Simulation summary

crystal, case, method, remark, result
amorphous HfO2 with 6.7 OH per 100 Å² of surface, "reaction O-H* + HfCp2Me2 → O-Hf(C5H5)2Me* + CH4 (HfCp2Me2 = bis(cyclopentadienyl)dimethylhafnium) at a full inhibitor layer of aniline (bound by aniline + OH* → C6H6N* + H2O; 4.2 per nm²), A = 1.19 nm² per cell", HSE06-D3(BJ)//r2SCAN+rVV10, "not checked against measurements; from a constrained structure, not a true saddle; one patch of a glass that a learned potential made", "apparent barrier (transition state vs. separated reactants) 5.23 eV; activation energy from the adsorbed state 5.94 eV; shift of the transition-state energy by the inhibitor, inhibited less uninhibited surface, each at its best site 5.70 eV"
WBr2* + H* -> WBr* + HBr* step on the Si-terminated tetragonal WSi2(112) slab, -, optB88-vdW//rev-vdW-DF2, "the same calculation in rev-vdW-DF2 missed its lab check; only an estimate, as no saddle converged", activation energy relative to the separately adsorbed reactants 1.59 eV
the reaction MoO2Br2* + AlH2* → AlH2Br* + MoO2Br* on Mo(110), -, harmonic transition-state theory on rev-vdW-DF2, "this method missed its lab check on barriers; only an estimate, as no saddle converged", "log10(k_f/s⁻¹) at 200 °C, per site at unit coverages 4.1; log10(k_f/s⁻¹) at 300 °C, per site at unit coverages 5.6; log10(k_f/s⁻¹) at 400 °C, per site at unit coverages 6.6; log10 of the site-normalized backward rate constant in s⁻¹ at unit coverages, 300 °C 7.7"
surface reaction cyclo[C(CH2CH3)(SiH3)CHCHCHCH](ads) → cyclo[C(CH2CH3)(SiH2)CHCHCHCH](ads) + H(ads) on NiSi(111) with mixed Ni/Si termination, -, harmonic transition-state theory on RPBE//rev-vdW-DF2, "no saddle, as the path falls straight to the products", "log₁₀ of the forward rate constant k_f (s⁻¹) at 200 °C 12.5; log₁₀ of the forward rate constant k_f (s⁻¹) at 300 °C 12.5; log₁₀ of the forward rate constant k_f (s⁻¹) at 400 °C 12.6; log10 of the site-normalized backward rate constant in s⁻¹ at unit coverages, 300 °C 5.6; log10 of the reactive sticking coefficient at 300 °C -6.1"
amorphous In-Ga-Zn-O (In:Ga:Zn = 1:1:2), "O atom (bonded to 4 Zn; 3.57 Å from the defect) at an O vacancy holding one H (charge -1; as H on metal; the missing O was bonded to 2 In and 2 Zn; nearest metals In at 1.7 Å, Zn at 1.9 Å, Zn at 2.0 Å, Zn at 2.6 Å and Zn at 3.3 Å)", LAK on r2SCAN geometries, "such values missed their lab check; a learned potential made the glass; it may ionize in a larger cell; metals trap two of the electrons, and in HSE06 such forms are almost never as stable as charge +1; includes a lasting rearrangement of the glass", electric quadrupole coupling constant C_Q of the O-17 nucleus 3.38 MHz
the reaction SiH2N(C(CH3)(NCH3))(CH3)* → SiHN(C(CH3)(NCH3))(CH3)* + H* on Co/Si-terminated CoSi(100), -, RPBE//rev-vdW-DF2, not checked against measurements, reaction energy at infinite separation of the adsorbed species 0.34 eV
gas-phase reaction Li(NEtMe) → Li + NEtMe, -, a collision-limit estimate on PBE0-D3(BJ), not checked against measurements, "maximum possible log10 k∞ at 200 °C, k∞ in s⁻¹ -8.1; maximum possible log10 k∞ at 300 °C, k∞ in s⁻¹ -3.9; maximum possible log10 k∞ at 400 °C, k∞ in s⁻¹ -0.8"
bare TiN(100) surface, "ordered monolayer of the phosphonic acid C12H27O3P (R-PO(OH)2 → RPO3H* + ½ H2, R = dodecyl), 3.2 molecules/nm², 2 per cell", r2SCAN+rVV10 on rev-vdW-DF2 geometries, not checked against measurements, monolayer formation energy per molecule from the uncoated substrate and the vapor (negative values favorable) -4.26 eV; bare-surface work function Φ_0 2.79 eV
amorphous SiO2 with 4.1 OH per 100 Å² of surface, "tricarbonyl(trimethylenemethane)ruthenium adsorbed on a full inhibitor layer of trimethoxy(phenyl)silane (bound by SiPh(OMe)3 + H* → SiC8H11O2* + CH4O; 2.1 per nm²), less one molecule per cell,, A = 1.45 nm² per cell", r2SCAN+rVV10, one patch of a glass that a learned potential made; the reference layer relaxed to a lower form; the slab has a lower form, closest approach of the molecule's H to any surface O atom 2.55 angstrom; h(Ru) of the precursor above the uppermost heavy atom of the unperturbed layer -1.7 angstrom; Bader charge of the adsorbate -0.02 e
native-oxide model for ruthenium consisting of a disordered RuO2 layer on Ru(0001) with 3.8 OH per square nanometre, "inhibitor layer of acetic acid (bound by AcOH + OH* → C2H3O2* + H2O), A = 1.57 nm² per cell", r2SCAN+rVV10, this method missed its lab check on layers' densities and losses; its electronic state is in doubt; one patch of a glass that a learned potential made; sensitive to the site, "differential adsorption reaction energy per molecule, 1.3 → 1.9 molecules/nm² (negative = exothermic) -0.54 eV; differential adsorption reaction energy per molecule, 1.9 → 2.5 molecules/nm² (negative = exothermic) -0.36 eV; differential adsorption reaction energy per molecule, 2.5 → 3.2 molecules/nm² (negative = exothermic) -0.43 eV"
N on O's site in amorphous In2O3, "at an O site originally bonded to In at 2.09 Å, In at 2.10 Å, In at 2.17 Å, Fermi level at the conduction band minimum, against ½N2 and ½O2", HSE06, "a learned potential made the glass; not checked against measurements, and a related check on crystals missed; a single hole may be bound too weakly; one site in one model", formation energy in charge state 0 4.42 eV
non-polar orthorhombic (Pbcn) HfO2 with Ce on 6.25% of the cation sites, "clamped to the polar phase's (111) plane at +1% biaxial strain, in its own lowest orientation, one quasi-random Hf30Ce2O64 cell", HSE06 on r2SCAN+rVV10 geometries, not checked against measurements, relative energy with respect to the ferroelectric Pca2_1 film 25.3 meV per formula unit